r2SCAN+rVV10 gives the reaction NH3(g) → N(surface) + 3/2 H2(g) on initially bare Si(100), with buckled dimers (p(2×2)), after adsorbing 6.8 N per nm² (1.18 nm² cell) (remark: this method missed its lab check on metals; a rebuilt layer, which a real surface needn't reach) a mean reaction energy (from zero up to this coverage) of -0.41 eV.
PBEsol on r2SCAN geometries predicts that a substitutional Os impurity at the Mo site in AlMo3 (space group Pm-3n) (remark: not checked against measurements) has a solution energy (against bulk Os and bulk Mo) of 0.30 eV.
HSE06 on r2SCAN geometries gives an In atom (bonded to 6 O at 2.10 to 2.25 Å) in amorphous In-Zn-O with In:Zn = 5:1 (defect-free, melt-quenched sample 4) (remark: such values missed their lab check, which had only other elements; a learned potential made the glass) a quadrupole coupling C_Q of ¹¹⁵In of -148 MHz.
HSE06 on r2SCAN geometries predicts that an O atom (bonded to 1 In and 3 Zn; 3.87 Å from the defect) at interstitial H (charge -1; as a hydroxyl; nearest metals Zn at 2.2 Å, In at 2.4 Å, In at 2.6 Å, Zn at 2.7 Å and Zn at 2.8 Å) in amorphous indium gallium zinc oxide with an atomic ratio of In:Ga:Zn = 2:1:3 (remark: such values missed their lab check; a learned potential made the glass; it may ionize in a larger cell; metals trap two of the electrons, and in HSE06 such forms are almost never as stable as charge +1; the sign means little, as η is near 1) has a quadrupole coupling C_Q of ¹⁷O of 1.75 MHz.
r2SCAN+rVV10 gives a 6-atom W cluster on bare monoclinic WO3(001) (remark: this method missed its lab check; reactions weren't searched for, so a lower one may exist) an energy of a form that breaks surface bonds, relative to the lowest intact form of -0.16 eV.
DFT (r2SCAN) predicts that the Sc–Cu complex (Sc_Hf–Cu_i) in monoclinic hafnium(IV) oxide (spin magnetic moments of 1 and 0 μB in charge states -1 and -2, respectively) (remark: one charge is never the lowest (negative U); this method missed its lab check) has a transition level above valence band (-1/-2) of 4.05 eV and a transition level below conduction band (-1/-2) of 0.53 eV.
LAK on r2SCAN geometries gives a Ga atom (bonded to 4 O; 3.15 Å from the defect) at an O vacancy (charge +2; the missing O was bonded to 2 In and 2 Zn; nearest metals Zn at 1.8 Å, Zn at 2.0 Å, In at 2.4 Å, In at 2.4 Å and Ga at 3.1 Å) in amorphous indium gallium zinc oxide with an atomic ratio of In:Ga:Zn = 5:1:3 (remark: such values missed their lab check; a learned potential made the glass; includes a lasting rearrangement of the glass) a quadrupole coupling C_Q of ⁷¹Ga of 21.4 MHz.
DFT (PBEsol) predicts that an SnS-type monolayer of SnTe (at +4% biaxial strain, in a form that is relaxed from a start with the two planes slid opposite ways, and the metals close together between the chalcogens, on the polar form's lattice) (remark: not checked against measurements; the gap closes, so it's sensitive to the k-mesh) has an energy relative to the polar form of 235.14 meV per 4-atom cell.